According to r2SCAN+U, Rb3Li2NpCl9 (P-3m1) has an electrons per atom (filled shells, Rb 4p) of 6.0, a band centre from the valence band top (filled shells, Rb 4p) of -9.09 eV, an electrons per atom (filled shells, Np 6d) of 2.2, an electrons per atom (filled shells, Np 5f) of 3.8, a band centre from the valence band top (filled shells, Np 5f) of -1.13 eV and an electrons per atom (filled shells, Cl 3p) of 5.6.

At the r2SCAN+rVV10 level, Pb4SeBr6 (Imm2) shows an electrons per atom (filled shells, Pb 6s) of 2.0, a band centre from the valence band top (filled shells, Pb 6s) of -6.92 eV, an electrons per atom (filled shells, Pb 6p) of 1.4, an electrons per atom (filled shells, Se 4p) of 4.6, a band centre from the valence band top (filled shells, Se 4p) of -0.83 eV and an electrons per atom (filled shells, Br 4p) of 5.4.